First-principles data

r2SCAN on HSE06 geometries run on monoclinic HfO2 (P21/c), La on Hf's site next to Y on Hf's site, charge -1, spin 1/2, about C1 symmetry, nucleus: O with 1 O at 2.13 Å, 3 Hf at 2.20 to 2.21 Å and 1 Y at 2.46 Å, 2.13 Å from the atom with the most spin (remark: this charge is never the stable one; in a test radical the isotropic part was over 25% off the all-electron value) finished: ¹⁷O Fermi contact term = -83.2 MHz, ¹⁷O dipolar hyperfine coupling T (A∥ = a_iso + 2T) = -60.6 MHz
r²SCAN run on Ti-site Si in amorphous Ru50Ti50, averaged over the different sites (remark: a learned potential made the glass) finished: net Bader charge of Si = -0.02 e, Bader volume of Si = 13.6 Å^3, magnetic moment of Si = 0 Bohr magnetons, minimum interatomic distance to Si = 2.48 Å
HSE06 on r2SCAN geometries run on amorphous indium zinc oxide with an atomic In:Zn ratio of 1:1, In atom (bonded to 5 O at 2.05 to 2.32 Å), defect-free, melt-quenched sample 6 (remark: such values missed their lab check, which had only other elements; a learned potential made the glass) finished: C_Q(¹¹⁵In) = 255 MHz
r2SCAN+rVV10 run on amorphous InGaZnO4 (6.9 OH/nm²), etch step *Zn + *OH + HCl(g) + H2O(g) → *Zn-Cl + H2O(g) + H2O(g) (HCl turning OH into H2O, with H2O as the proton's relay, with its Cl going to Zn), 1.16 nm² supercell (remark: one patch of a glass that a learned potential made; the surface is metastable, as it has a lower form) finished: bond length of the newly formed Zn–Cl bond in the product state = 2.36 Å
transition-state theory on r2SCAN+rVV10 run on clean GaAs(110) under −3.0% biaxial strain, reaction AsH3(g) → AsH2* + H* (dissociative adsorption; AsH2 goes to the Ga atom and H to the As atom) at two bonded surface atoms (bare Ga and bare As), 1.27 nm² supercell (remark: this method missed its lab check on barriers) finished: log10 of the gas-surface reaction rate in s⁻¹ per free site at a reactant gas pressure of 1 Torr and 400 °C = -1.6, log10 of the gas-surface reaction rate in s⁻¹ per free site at a reactant gas pressure of 1 Torr and 550 °C = -0.8, log10 of the gas-surface reaction rate in s⁻¹ per free site at a reactant gas pressure of 1 Torr and 700 °C = -0.1, log k (base 10, s⁻¹) referenced to the adsorbed state, T = 400 °C = 4.4, log k (base 10, s⁻¹) referenced to the adsorbed state, T = 550 °C = 5.9, log k (base 10, s⁻¹) referenced to the adsorbed state, T = 700 °C = 7.0
CCSD(T)//ωB97X-D3(BJ) run on insertion SiCl4(g) + SiHCl(g) → SiHCl2SiCl3(g) finished: enthalpy of reaction at 298 K = -186.3 kJ mol⁻¹
HSE06 run on zinc-blende ZnSe (F-43m), Ti on Zn's site, net spin 1 μB at charge +1 and 2 μB at charge 0 (remark: such barriers missed their lab check, and real ones can be far lower) finished: classical barrier to electron trapping by the defect in charge state +1, from configuration-coordinate curves = 0.46 eV, Marcus activation energy for electron capture by the defect in charge state +1 = 0.44 eV, classical h⁺ capture barrier (CCD curve crossing, q_initial = 0) = 0.98 eV, activation barrier for capture of a hole at charge 0, Marcus model = 0.91 eV
RPBE run on Cl diffusion along the Σ11 (332)[1-10] symmetric tilt grain boundary in fcc Cu (remark: the same calculation in r2SCAN missed its lab check) finished: excess energy of Cl on a substitutional site over the most favorable Cl configuration there = 0.00 eV, energy difference between the substitutional Cl–vacancy pair on Cu sites and the most stable state of Cl there = 0.11 eV, energy difference between the Cl interstitial or interstitialcy and the most stable state of Cl there = 0.55 eV
GGA-PBEsol run on o-HfO2 (Pca2_1) anion-doped with S on 3.12% of the anion sublattice, Hf32O62S2 cell at zero stress, most favorable ferroelectric switching path found without constraints in 32 formula units (remark: not checked against measurements; the saddle is unconfirmed) finished: polarisation switching barrier = 36.0 meV per formula unit
RPBE//rev-vdW-DF2 run on Cl elimination from adsorbed SiBr3Cl to adsorbed SiBr3 on Si-terminated ZrSi2(021) (lattice axes c < a < b) (remark: not checked against measurements) finished: reaction energy for separately adsorbed reactants and products = -1.26 eV
ωB97M-V//r2SCAN+rVV10 run on amorphous form of HfOF2, reaction Hf* + F* + Hacac(g) → Hf(acac)* + HF(g) at a top Hf atom (originally bonded to 6 F), 1.39 nm² supercell (remark: not checked against measurements; one site of one small amorphous model) finished: ligand-uptake reaction energy = -0.74 eV
r²SCAN run on amorphous gallium zinc oxide with an atomic Ga:Zn ratio of 1:5, O atom (bonded to 1 Ga and 2 Zn at 1.84 to 2.00 Å), defect-free, melt-quenched sample 7 (remark: such values missed their lab check; a learned potential made the glass) finished: NQCC C_Q for ¹⁷O = 3.46 MHz, ηQ = 0.75